Calculated properties

Crystal; Space group; Case; Method; Remark; Result
pseudomorphic niobium on platinum (111); -; 3 ML thick; r2SCAN+rVV10; the slab's magnetism may be an artefact; "work function 5.06 eV; d_min(first layer–Pt_sub) 2.75 angstrom; mean Bader charge per first-layer atom 0.48 e; magnitude of the Hirshfeld spin population N↑ − N↓ per atom in the top layer 0.00 μ_B; εd − EF (top layer) 0.83 eV"
pseudomorphic Cu on W(100); -; 3 monolayers; r2SCAN+rVV10; the slab's magnetism may be an artefact; "work function 4.71 eV; d_min(first layer–W_sub) 2.64 angstrom; mean Bader charge per first-layer atom -0.22 e; magnitude of the Hirshfeld spin population N↑ − N↓ per atom in the top layer 0.00 μ_B; εd − EF (top layer) -1.96 eV"
Y single atom on freestanding graphene with a V6 hole (one C6 ring removed) edged by 6 substitutional N atoms; -; adatom binding site, substrate supercell of 66 atoms; r2SCAN+rVV10; -; work function on the adatom side of the sheet 3.86 eV
S-adsorbed RuAl(110) (θ = 8.0 S/nm², initially adsorbate-free surface); -; surface unit cell of 1.00 nm²; rev-vdW-DF2//r2SCAN+rVV10; "r2SCAN+rVV10 missed its lab check on level shifts; r2SCAN+rVV10's magnetism here may be an artefact"; "work function 5.54 eV; work function shift with respect to the unmodified surface 0.61 eV"
RhAl; Pm-3m; free-standing 0.77 nm thick (111) film, 9 atomic layers, both faces Al-terminated; RPBE on rescaled r2SCAN geometries; this method missed its lab check on elements' work functions; work function 4.42 eV
B/Ir(211) adlayer system with atomic B; -; 1.09 nm² surface supercell; rev-vdW-DF2; "at best metastable in rev-vdW-DF2; lies above a mixture of thinner and denser layers in rev-vdW-DF2"; "work function at a coverage of 7.3 per nm² 5.67 eV; average QTAIM (Bader) charge per adsorbate at 7.3 nm⁻² 0.21 e"
MoP; P-6m2; suspended (0001)-oriented film, 0.8 nm in thickness,, 5-atomic-layer slab, Mo termination on both surfaces, ordered Cl overlayer adsorbed on the upper one at a coverage of 5.5 atoms/nm²; RPBE on rescaled r2SCAN geometries; this method missed its lab check on elements' work functions; average work function of the top and bottom surfaces 4.08 eV
adsorbed CHC on the Si-terminated (112) surface of tetragonal MoSi2; -; 1.24 nm² surface supercell; rev-vdW-DF2; "the surface itself rearranges; at best metastable in rev-vdW-DF2; a forced packing, past saturation"; "work function at a coverage of 12.9 per nm² 3.54 eV; average QTAIM (Bader) charge per adsorbate at 12.9 nm⁻² -1.52 e"